First-principles data

rev-vdW-DF2 gives the transition state for diffusion of O into the N-terminated ε-TaN(10-11) surface (the most weakly bound atom of an adsorbed layer of 9.5 O atoms/nm² (8 per cell), with the others left on the surface, between its most stable site up to 2.15 Å deep and that 2.15 to 4.3 Å deep) (remark: the layer reconstructs the surface, and other reconstructions may be lower; a whole plane shifted sideways, so it may depend on the slab's size; the saddle leads to a state with a displaced host atom) a maximum host-atom displacement induced by all O atoms in the cell of 2.00 angstrom and a lattice distortion energy of the host per cell, induced by all O atoms together of 14.59 eV. rev-vdW-DF2 on r²SCAN+rVV10 geometries predicts that one HCl molecule in normal-density SiO<sub>2</sub> continuous random network generated by bond switching (at one cell's lowest site, centred 3.1 Å from the nearest atom of the undisturbed glass, closest contact H to O 1.89 Å) (remark: not checked against measurements; the glass is a bond-switching model) has a solution energy (relative to the free gas, negative if bound) of -0.36 eV. HSE06 gives a regular Al-O bond near the interface of Al2O3 on As-terminated In0.5Ga0.5As(001) (1.7 Å into the amorphous Al2O3 from interface 1, the upper As-terminated (001) face of In0.5Ga0.5As against Al2O3, total charge 0, reaction: Al-O + H2 → Al-H + H-O) (remark: one path at one site in one model; may include a change elsewhere in the stack; not checked against measurements) an initial-state energy relative to the isolated neutral site and gas-phase H<sub>2</sub> of 0.84 eV, an apparent reaction barrier measured from the isolated neutral site and gaseous H<sub>2</sub> of 1.76 eV and a final-state energy on the reaction path, measured from the unreacted neutral site and isolated H<sub>2</sub> of 0.12 eV. r²SCAN+rVV10 predicts that monoclinic (P21/c) ZrO2 with La on 6.25% of the cation sites and Ta on 6.25% of the cation sites (clamped to the polar phase's (001) plane at +2% biaxial strain, in its own lowest orientation, one quasi-random Zr28La2Ta2O64 cell) has an average bond length of La of 2.359 angstrom and an average bond length of Ta of 2.033 angstrom. r²SCAN ΔSCF on r²SCAN+rVV10 geometries predicts that a surface Hf atom (bonded to 6 O; 0.9 Å below the adsorbate-free surface's top heavy atom) beside intact adsorbed hexafluorobutadiene on bare monoclinic HfO2(001) (coverage 0.95 per nm²) (remark: its lab check passed, but had no case like this; the surface is metastable, as it has a lower form; at best metastable, as a reacted form is lower; a bond of the surface opens; less sure for a transition metal in a compound) has an E<sub>B</sub>(Hf 4f7/2) − E<sub>B</sub>(substrate Hf 4f7/2) of 0.02 eV, an initial-state component of the Hf 4f7/2 binding energy shift with respect to the substrate line of -0.14 eV and a final-state (screening) contribution to the Hf 4f7/2 binding energy shift from the substrate line of 0.16 eV. HSE06 predicts that an Y<sub>Sn</sub> center in rutile stannic oxide [No. 136] (charge +1, spin 1, about C2v symmetry) has a summed spin population Σρ(O) of 2.04 electrons, a summed spin population Σρ(Sn) of -0.03 electrons and a summed spin population Σρ(Y) of -0.01 electrons. r2SCAN gives the Be<sub>Si</sub>-Ge<sub>Si</sub> associate in 4H-silicon carbide (4H polytype, charge -2, on the Si site with 4 C at 1.89 to 1.90 Å, atom: Ge with 4 C at 1.91 to 1.98 Å, part of the defect) a net Bader charge on Ge in the ground state of 1.49 e. PBEsol gives antipolar orthorhombic (Pbca) HfO2 with La on 6.25% of the cation sites and Ta on 6.25% of the cation sites (clamped to the polar phase's (001) plane at -2% biaxial strain, in its own lowest orientation, one quasi-random Hf28La2Ta2O64 cell) (remark: not checked against measurements) an energy above the polar Pca2_1 film of -43.6 meV per formula unit. PBEsol ΔSCF on r²SCAN+rVV10 geometries predicts that a surface Pd atom (bonded to 9 Pd, and to F of the adsorbate; level with the adsorbate-free surface's top heavy atom; one of 6 alike) beside reacted XeF2 (split into Xe (on Pd) and 2 × F (on Pd)) on pristine Pd(111) (coverage 0.95 per nm²) (remark: its lab check passed, but had no case like this; other products may be lower) has a Pd 3d5/2 binding energy (referenced to the Fermi level, calibrated to one measured line) of 334.80 eV and an E<sub>B</sub>(Pd 3d5/2) − E<sub>B</sub>(substrate Pd 3d5/2) of -0.29 eV. r2SCAN gives the Ca<sub>Ga</sub>-Ti<sub>Ga</sub> associate in beta-gallium(III) oxide [No. 12] (charge 0, on the Ga site with 6 O at 1.94 to 2.07 Å, atom: O with 1 Ti at 1.81 Å, 1 Ga at 1.85 Å and 1 Ca at 2.26 Å, 1.8 Å from the defect) a net Bader charge on O in the ground state of -1.21 e and a defect-induced change in the Bader charge on oxygen of 0.09 e. r2SCAN predicts that Si on Ga's site with added H near the interface of amorphous SiO2 on β-Ga2O3(-201) (2.5 Å into the β-Ga2O3 from interface 1) (remark: one site in one model; shallow levels aren't counted; its depth differs with its charge) has a stable charge across the gap of β-Ga2O3 of 2 e. ωB97M-V//r²SCAN+rVV10 predicts that the reaction O-H* + O-ZnEt* → (O)2Zn* + C2H6 (later ligand exchange; following O-H* + ZnEt2 → O-ZnEt* + C2H6; the grafted Zn is bonded to two O of the surface) on amorphous InGaZnO4 with 6.9 OH per nm² (1.16 nm² cell) (remark: not checked against measurements; one patch of a glass that a learned potential made) has a ΔE<sub>rxn</sub> (separated products, best site found) of 0.74 eV. HSE06 (partly with r²SCAN force constants) + T-matrix and Boltzmann transport gives Pt on Ga's site in wurtzite GaN [P63mc] (charge -1, 2 unpaired electrons, no free-carrier scattering, 1e20 defects/cm³, averaged over directions) (remark: the same calculation in r2SCAN missed its lab check on dopants that give free carriers; the defect's scattering is probably a little low; leaves out scattering by the defect's spin or reorientation) a thermal conductivity (lattice part, 200 K) of 77.4 W/m·K, a thermal conductivity (lattice part, 400 K) of 54.5 W/m·K and a thermal conductivity (lattice part, 600 K) of 43.2 W/m·K. ωB97M-V/SMD//B3LYP-D4 predicts that aqueous peracetic acid oxidation of Si–H in Si(SiH<sub>3</sub>)<sub>2</sub>(OH)-H with HF present, a cluster model of Si (3 further explicit waters, etchant at 1 mol/L, its parts already together, multistep oxidation) (remark: this method missed its lab check; the change with temperature is unreliable) has a Gibbs free energy barrier at 80 °C (largest rise from the reactants or any preceding minimum) of 118.7 kJ mol⁻¹ and a log10 of the Eyring rate constant per bond (s⁻¹) at 80 °C and 1 M preassociated etchant of -4.7. rev-vdW-DF2 gives the reaction Al(CH3CH(CH2)CH3)2I* → Al(CH3CH(CH2)CH3)I* + CH3CH(CH2)CH3* on Al/Cu-terminated θ-CuAl2(101) (remark: this method puts whole depositions too far uphill) an energy change of the surface reaction, each species adsorbed on its own of -0.25 eV. unimolecular rate theory on CCSD(T)//PBE0-D3(BJ) predicts that gaseous CH3CH2N(CH3)CH3 (10 Pa in 100 Pa of N2) (remark: the same calculation in ωB97M-V missed its lab check on main-group rates) has a log k upper limit (base 10, k in s⁻¹) for total one-step unimolecular decomposition at 100 °C of -24.7, a log k upper limit (base 10, k in s⁻¹) for total one-step unimolecular decomposition at 200 °C of -15.5, a log k upper limit (base 10, k in s⁻¹) for total one-step unimolecular decomposition at 300 °C of -9.3, a log k upper limit (base 10, k in s⁻¹) for total one-step unimolecular decomposition at 400 °C of -4.9 and a temperature at which the maximum estimate of the total one-step unimolecular dissociation rate reaches 0.01 s⁻¹ of 490 °C. HSE06-D3(BJ)//r²SCAN+rVV10 predicts that the reaction Pb* + 2 F* + 2 Sn(acac)2(g) → Pb vacancy + Pb(acac)2(g) + 2 SnF(acac)(g) at a top Pb atom (originally bonded to 7 F) on (111)-oriented β-PbF<sub>2</sub> surface (1.35 nm² cell) (remark: r2SCAN+rVV10 missed its lab check on which materials etch; may include a rearrangement of the surface; the vacancy's form may be peculiar to r2SCAN+rVV10) has an energy of the overall reaction per atom removed of 2.40 eV. HSE06 on r²SCAN geometries gives an O atom (bonded to 2 Ga and 2 Zn; 2.98 Å from the defect) at an O vacancy holding one H (charge +1; as H on metal; the missing O was bonded to 2 Ga and 1 Zn; nearest metals Zn at 1.9 Å, Ga at 2.0 Å, Ga at 2.4 Å, Zn at 3.2 Å and Ga at 3.3 Å) in amorphous ternary oxide containing gallium and zinc in a mole ratio of 1 to 2 (remark: such values missed their lab check; a learned potential made the glass; the sign means little, as η is near 1) a ¹⁷O quadrupole coupling constant (C_Q) of 2.52 MHz. RPBE ΔSCF on r²SCAN+rVV10 geometries predicts that an N atom (in C16H41HfN4, which has no bond to the surface; bonded to H, 2 C and Hf) of reacted Hf(NEt2)4 (turned into C16H41HfN4 (with H from the slab, with no bond to the surface)) on Ru(0001), with a full layer of H in fcc hollows (coverage 0.63 per nm²) (remark: its lab check passed, but had no case like this; other products may be lower; the hole is probably overscreened in this small cell) has a N 1s binding energy (referenced to the Fermi level, calibrated to one measured line) of 400.82 eV. LDA on PBEsol geometries gives chlorine atoms randomly occupying aluminum lattice sites in scandium trialuminide (Al<sub>3</sub>Sc) [No. 221] (2.9 per 100 lattice sites, or 4% of the Al sites) a DOS at E<sub>F</sub> of 0.36 states/(eV atom). r²SCAN-D4/SMD//B3LYP-D4 predicts that Si-N bond scission by aqueous H<sub>3</sub>PO<sub>4</sub> in Si(NH<sub>2</sub>)<sub>3</sub>-NH<sub>2</sub> (a model cluster for Si3N4) (no further explicit waters, etchant at 1 mol/L, an alternative to the lowest path found, associative path) (remark: this method missed its lab check; ωB97M-V's Si-N barriers are far below those from measured etch rates) has a Gibbs free energy barrier at 25 °C (largest rise from the reactants or any preceding minimum) of 37.4 kJ mol⁻¹. HSE06 on r²SCAN geometries gives a Ga atom (bonded to 4 O; 3.77 Å from the defect) at an O vacancy (charge +2; the missing O was bonded to 3 Ga; nearest metals Ga at 1.8 Å, Ga at 2.4 Å, Ga at 2.6 Å, Ga at 2.9 Å and Ga at 3.3 Å) in amorphous ternary oxide containing gallium and zinc in a mole ratio of 5 to 1 (remark: such values missed their lab check; a learned potential made the glass; includes a lasting rearrangement of the glass) a ⁷¹Ga C_Q of 20.0 MHz. HSE06 ΔSCF on r²SCAN+rVV10 geometries predicts that a surface Al atom (bonded to 3 O, and to Ru of the adsorbate; 0.5 Å below the adsorbate-free surface's top heavy atom) beside intact adsorbed RuCp2 on bare, unpassivated amorphous Al<sub>2</sub>O<sub>3</sub> (coverage 0.90 per nm²) (remark: its lab check passed, but had no case like this; one small patch, and a learned potential made the glass; its calibration, in a metal, may not carry over; a bond of the surface opens) has an Al 2p3/2 core-level binding energy (CLBE, from the surface's pre-adsorption vacuum level, aligned to one measured peak) of 80.24 eV. r2SCAN gives a Zn atom (bonded to 4 O; 3.35 Å from the defect) at interstitial H (charge +1; as a hydroxyl; nearest metals Ga at 2.5 Å, In at 2.6 Å, Zn at 2.7 Å, In at 2.8 Å and Ga at 2.8 Å) in amorphous In-Ga-Zn oxide (In:Ga:Zn = 2:3:1) (remark: such values missed their lab check; a learned potential made the glass; the sign means little, as η is near 1) a ⁶⁷Zn quadrupolar coupling constant C_Q of -11.4 MHz and an asymmetry η<sub>Q</sub> of the quadrupole coupling tensor of 0.97. LC-ωPBE-D3(BJ)/SMD//B3LYP-D4 predicts that the oxidation of the Si-Si bond in the SiF<sub>3</sub>-SiF<sub>3</sub> cluster (a model for silicon) by the HO<sub>2</sub>⁻ anion in aqueous medium (3 further explicit waters, etchant at 1 mol/L, multistep oxidation) (remark: this method missed its lab check; the change with temperature is unreliable) has a per-bond log10 TST rate (rate in s⁻¹) for 1 M etchant at T = 80 °C of 5.3. dielectric-dependent r²SCAN hybrid on r²SCAN geometries gives interstitial Na at the perfect screw dislocation in Si [Fd-3m] (Burgers vector 1/2⟨110⟩, line along ⟨110⟩, core structure: glide set, reconstructed with a double period, one defect per 15.4 Å of line) (remark: the same calculation in r2SCAN missed its lab check; the clean core has a lower form, which was corrected for) a defect–dislocation binding energy for q = +1, positive for attraction of 1.37 eV. DD-RSH-CAM predicts that Ag on Mg's site in Mg3CdTe4 [P-43m] (an ordered alloy) (remark: this method missed its lab check on levels) has a zero-phonon line for electron capture in charge state 0 of 2.63 eV, a reorganisation energy λ for electron capture by a centre of charge 0 of 0.24 eV, an average vibrational quantum for electron capture by a centre of charge 0 of 21 meV, a Huang–Rhys factor (lower bound) for electron capture in the 0 charge state of 11.3, a classical CC-diagram barrier to nonradiative electron trapping by a defect of charge 0 of 5.96 eV and a PL band maximum ħω_max for radiative capture of a CBM electron in charge state 0 of 2.39 eV. RPBE//rev-vdW-DF2 gives H<sub>2</sub>O<sub>2</sub> decomposition (H<sub>2</sub>O<sub>2</sub>* → 2 OH*) on Mo(110) predosed with 2.3 EtCp per nm² (1.75 nm² cell) (remark: an adsorbed state may be short-lived; no saddle, as the path falls straight to the products) an activation energy along the proposed path, from the adsorbed reactant of 0.36 eV. rev-vdW-DF2//r²SCAN+rVV10 predicts that the reaction Hf* + 4 F* + 2 C2H6(g) → Hf vacancy + HfF2(C2H5)2(g) + 2 HF(g) at a top Hf atom (originally bonded to 6 F) on HfF<sub>4</sub> surface with (-111) orientation (1.78 nm² cell) (remark: r2SCAN+rVV10 missed its lab check on which materials etch) has an energy of the overall reaction per atom removed of 7.06 eV. r²SCAN+rVV10//rev-vdW-DF2 gives bond cleavage in Mo(NH<sub>3</sub>)(PF<sub>3</sub>)<sub>3</sub>* yielding Mo(NH<sub>2</sub>)(PF<sub>3</sub>)<sub>3</sub>* and H* on the Mo/N-terminated (001) facet of β-phase Mo<sub>2</sub>N (remark: the same calculation in rev-vdW-DF2 missed its lab check; only an estimate, as no saddle converged) an energy barrier for the surface reaction from the adsorbed initial state of 0.52 eV. r2SCAN gives an additional F atom in a-Ti<sub>47</sub>N<sub>33</sub>O<sub>20</sub> (mean over cells, without zero-point energy) (remark: not checked against measurements; the glass itself settled at a saddle, which makes this unsure; a cell of the glass isn't fully settled; the settled glass's own saddles weren't calculated, which makes the barrier unsure; for H in metallic glasses such barriers are mostly above the measured ones; a learned potential made the glass) an activation energy for permeation per atom relative to F<sub>2</sub> gas of -2.35 eV. r2SCAN predicts that an Au<sub>C</sub> center in diamond (carbon) (net spin 2 μB at charge -1 and 1 μB at charge -2) (remark: the carrier changes its orbital on the way; from an extrapolated curve; such barriers missed their lab check, and real ones can be far lower) has a classical barrier for electron capture at charge state -1 (configuration-coordinate diagram) of 0.02 eV.